Computed values

When AsGa2InSb2 in Imm2 ([001] axis strained by +4.5%, remaining dimensions unchanged) is calculated with GGA-PBEsol (remark: without LO-TO splitting), the highest optical phonon frequency at Γ is 214 cm⁻¹.
When Ge2Mo3SiTi3 in P-62m ([0001] axis strained by +2%, remaining dimensions unchanged) is calculated with r²SCAN (remark: without LO-TO splitting), the highest optical phonon frequency at Γ is 440 cm⁻¹.
When NbRh2Zn intermetallic in P4/mmm is calculated with PET-MAD-S 1.6 (machine-learned potential) (remark: without LO-TO splitting), the highest optical phonon frequency at Γ is 222 cm⁻¹.
When the niobium zirconium carbide NbZr2C in Cmcm (+3% isotropic strain within the (010) plane) is calculated with r²SCAN (remark: without LO-TO splitting), the highest optical phonon frequency at Γ is 457 cm⁻¹.
We ran rVV10 on HfS3Se5V3 in P3m1 (remark: without LO-TO splitting) and found that its highest optical phonon frequency at Γ is 330 cm⁻¹.
When the tantalum vanadium nitride Ta2VN3 in P-62c is calculated with PET-OMat-S (machine-learned potential) (remark: without LO-TO splitting), the highest optical phonon frequency at Γ is 723 cm⁻¹.
We ran r²SCAN on the zirconium niobium carbide ZrNb3C3 in R3m (1.5 GPa) (remark: without LO-TO splitting) and found that its highest optical phonon frequency at Γ is 656 cm⁻¹.
We ran MACE-MPA-0 (machine-learned potential) on C2Ge6PbSi7 in Imm2 (+1.6% strain applied along the [001] axis) (remark: without LO-TO splitting) and found that its highest optical phonon frequency at Γ is 478 cm⁻¹.